compound; space group; system; theory; remark; result
BiSnCu; R-3m; -; DFT-LDA; doubtful; mean density of states in a window of roughly ±0.2 eV centred on E_F 0.385 states/eV per atom
RuNb2; I4/mcm; -; DFT (PBEsol); -; mean density of states in a window of roughly ±0.2 eV centred on E_F 1.083 states/eV per atom
Pt4Mo; I4/m; +2.4% biaxial strain in (001), no Poisson relaxation; DFT (PBEsol); -; "mean density of states in a window of roughly ±0.2 eV centred on E_F 0.964 states/eV per atom; elastic strain energy 32.36 meV per atom; average in-plane stress (tensile positive) 13.60 GPa"
PbPd6Bi; P4/mmm; -; rev-vdW-DF2; doubtful; mean density of states in a window of roughly ±0.2 eV centred on E_F 0.511 states/eV per atom
Ba2IrRhAs2F2; P-4m2; -; vdW-DF-cx; -; mean density of states in a window of roughly ±0.2 eV centred on E_F 0.530 states/eV per atom
CsCoS2; Immm; -2.25% biaxial strain in the (100) plane; r2SCAN meta-GGA; -; "mean density of states in a window of roughly ±0.2 eV centred on E_F 0.376 states/eV per atom; spin polarisation near the Fermi level 51.99 %; largest on-site spin moment 2.453 μB; elastic strain energy 2.837 meV per atom; average in-plane stress (tensile positive) -0.711 GPa"
ZnCsH3; Pm-3m; -; DFT (PBEsol); -; mean density of states in a window of roughly ±0.2 eV centred on E_F 0.086 states/eV per atom
PbTm3C; Pm-3m; -; r2SCAN meta-GGA; -; "mean density of states in a window of roughly ±0.2 eV centred on E_F 2.348 states/eV per atom; spin polarisation near the Fermi level -96.58 %; largest on-site spin moment 1.627 μB"
SrMgPd2Hg; I-4m2; on the lattice of SrMgPd2Zn; HSE06 hybrid DFT; -; "mean density of states in a window of roughly ±0.2 eV centred on E_F 0.272 states/eV per atom; shear modulus (VRH average) 19.81 GPa; Young's modulus (Voigt–Reuss–Hill average) 55.21 GPa; C11 102.0 GPa; C12 63.27 GPa; C13 85.95 GPa"
YMg2La; Fm-3m; -; DFT (PBEsol); -; "mean density of states in a window of roughly ±0.2 eV centred on E_F 1.066 states/eV per atom; average v_F 2.973 10⁵ m/s"
In3BN2P2; P3m1; -; TPSS; -; mean density of states in a window of roughly ±0.2 eV centred on E_F 0.094 states/eV per atom
SnTi2S3Se3; P3m1; under uniaxial strain of -1.5% in the [1-100] direction; LAK; doubtful: differences from other cells or methods may come from unequal k-meshes, smearings or other settings; mean density of states in a window of roughly ±0.2 eV centred on E_F 0.121 states/eV per atom